Simulation summary

| formula | symmetry | system | theory | remark | result |
|---|---|---|---|---|---|
| ScZrNi₂Pb₂ | P2₁/m, monoclinic | - | r2SCAN | - | net magnetization 0.00 μB per atom |
| CsAlO₂ | Fd3̄m, cubic | - | r2SCAN | - | crystal density 4.75 g/cc; E_compound − E_competing phases -162 meV atom⁻¹; energy of cohesion 5.26 eV per atom |
| HgPt₇O₁₆ | C2/m, monoclinic | - | r2SCAN | the magnetic order is undecided | maximum local moment m_max 0.17 Bohr magnetons; saturation magnetic polarisation J_s 0.07 T; magnitude of the spin polarization at the Fermi level 4 %; energy by which FM order is favored over the best competing order 1 meV per magnetic atom |
| YThN₂ | R3̄m, rhombohedral | - | r2SCAN | - | average volume per atom 16.0 A^3/atom |
| Ba₂PdAu | P2₁/m, monoclinic | - | r2SCAN | - | formation energy per atom -0.70 eV per atom |
| CsLaSe₂ | R3̄m, rhombohedral | (101̄7) slab | r2SCAN+rVV10 | - | surface energy 0.46 J/m2 |
| Os₂B₃ | P6₃/mmc, hexagonal | - | r2SCAN | - | average volume per atom 9.6 A^3/atom |
| GaAs, doped with 10^18.6 cm⁻³ Zn, grown at 700 °C with anion share 0.8 | - | - | VASP (PBEsol with hybrid band edges) | - | log10 of the free hole concentration p in cm⁻³ 18.60; log₁₀(compensating charge density/cm⁻³) 16.18; supersaturation Δμ -0.536 eV |